formula & space group & system & method & remark & result \\
\hline
the gas-phase ion-pair formation e⁻ + MoOS → MoO⁺ + S⁻ + e⁻ & - & - & r2SCAN-D4//ωB97X-D3(BJ) & not checked against measurements; a ground state's spin is unsure & 0 K thermochemical limit for the reaction 10.46 eV \\
monoclinic HfO2 & P2_1/c & carbon at an interstitial site, spin-polarized, total moment 0 μB at charge state +4 and 1 μB at charge state +3, not the lowest-energy structure but a metastable one at charge state +4 & HISS & one charge is never the lowest (negative U); such values missed their lab check & vertical PL energy, conduction band electron captured by the defect at q = +4 1.38 eV; vertical excitation energy from the defect level to the CBM, initial charge state +3 5.99 eV \\
MoF6 adsorption on clean P4_2/mnm SnO2(110) & - & not dissociated, surface concentration 0.78E14 cm-2 & RPBE-D3//r2SCAN+rVV10 & not checked against measurements; the gap nearly closes, so it's sensitive to the cell and method; depends on the slab's thickness; at best metastable, as a reacted form is lower in r2SCAN+rVV10 & binding energy to the surface (negative if bound) -0.59 eV \\
O atom loss from gas-phase COI2⁻ to give CI2⁻ & - & - & ωB97M-V//ωB97X-D3(BJ) & not checked against measurements & energy of dissociation at 0 K 7.68 eV \\
titanium–antimony neutral-atom pair in isolation & - & lowest-energy spin-unrestricted solution found & scalar-relativistic r2SCAN & - & spin-squared expectation value ⟨S²⟩ at 2 Å 0.79; spin-squared expectation value ⟨S²⟩ at 2.2 Å 1.02; spin-squared expectation value ⟨S²⟩ at 2.4 Å 1.59 \\
Al3Sc & Pm-3m & C at a vacancy trap on the Al sublattice, 3 Al and 2 Sc around C, counting Al vacancy formation relative to pure Al, C chemical potential set by diamond & r2SCAN+rVV10 on rescaled r2SCAN geometries & not checked against measurements & dissolution energy neglecting zero-point vibrations 2.45 eV \\
clean (001) surface of C54-TiSi2 & - & reaction MoCl5 → MoCl3* + Cl* + Cl* (in which further bonds part too), A = 1.57 nm² per cell & rev-vdW-DF2//r2SCAN+rVV10 & not checked against measurements; other bonds change too; the slab has a lower form & reaction energy from the separated reactants to the adsorbed products -7.39 eV \\
the reaction Ir(CO)3* → Ir(CO)2* + CO* on Si-terminated IrSi(011) (axes b < a < c) & - & - & r2SCAN+rVV10//rev-vdW-DF2 & this method puts whole depositions too far uphill & reaction energy at infinite separation of the adsorbed species -0.32 eV \\
polar orthorhombic (Pca21) ZrO2 with Mn on 9.38% of the cation sites and compensating vacancies on 4.69% of the O sites & - & stress-free, one quasi-random Zr29Mn3O61 cell & hybrid DFT (HSE06) & not checked against measurements; a more distorted form of the stress-free polar phase is lower & cell length a 5.224 Å; b-axis lattice parameter 5.084 Å; cell parameter c 5.094 Å \\
gaseous PH(SiH3) & - & name: hydrido(silyl)phosphorus & B2GP-PLYP-D3(BJ)//ωB97X-D3(BJ) & not checked against measurements & IE_v 9.39 eV; adiabatic ionisation energy to the rearranged cation 7.66 eV; EA_v 1.58 eV; adiabatic electron affinity EA_ad 1.74 eV; anion vertical electron detachment energy (VEDE) 1.89 eV \\
the gas-phase ion-pair formation e⁻ + AlMe2(dmp) → AlMe2⁻ + dmp⁺ (rearranged) + e⁻ & - & dmp: 3-dimethylaminopropyl & B2GP-PLYP-D3(BJ)//ωB97X-D3(BJ) & not checked against measurements & 0 K thermochemical limit for the reaction 8.45 eV \\
amorphous multicomponent oxide with In, Ga and Zn cations in a mole ratio of 2:1:1 & - & H atom (of a hydroxyl; nearest O at 1.007 and 1.68 Å; its O has Ga at 1.87 Å (which has 4 O), In at 2.15 Å (4 O)) at an O vacancy holding two H (charge +2; as one H on metal and a hydroxyl; the missing O was bonded to 1 In, 1 Ga and 2 Zn; nearest metals In at 1.8 Å, Zn at 2.0 Å, Zn at 2.2 Å, Ga at 2.4 Å and Zn at 3.6 Å) & LAK on r2SCAN geometries & such values missed their lab check, which had only other elements; a learned potential made the glass & C_Q (e²qQ/h) of ²H 0.174 MHz; electric field gradient asymmetry parameter 0.13 \\